{"compound": "LiSrTiH6", "space_group": "F-43m", "method": "DFT (PBEsol)", "formation energy [eV/atom]": -0.20}
{"compound": "CuSbS2", "space_group": "R3m", "experiment": "CuSbS2 (Pnma): formation enthalpy -119 kJ/mol (298 K, EMF)", "method": "r2SCAN meta-GGA", "formation energy [eV/atom]": -0.05}
{"compound": "La2ZnVO6", "space_group": "P4/mmm", "method": "DFT (PBEsol)", "formation energy [eV/atom]": -2.77}
{"compound": "cubic LaBiAl2O6", "space_group": "Fm-3m", "method": "DFT (PBE)", "remark": "doubtful: it includes the strain energy of another functional's geometry", "formation energy [eV/atom]": -2.55}
{"compound": "rhombohedral ZrVC2", "space_group": "R-3m", "method": "r2SCAN meta-GGA", "formation energy [eV/atom]": -0.72}
{"compound": "Sr2In2AlPb", "space_group": "P3m1", "method": "DFT (PBE)", "formation energy [eV/atom]": -0.35}
{"compound": "hexagonal Ga2NP", "space_group": "P-6m2", "method": "PET-OMAD-S (machine-learned potential)", "remark": "doubtful: it includes the strain energy of another functional's geometry", "formation energy [eV/atom]": 0.42}
{"compound": "Ca3Mg2", "space_group": "P4/mbm", "method": "DFT (PBE)", "formation energy [eV/atom]": -0.03}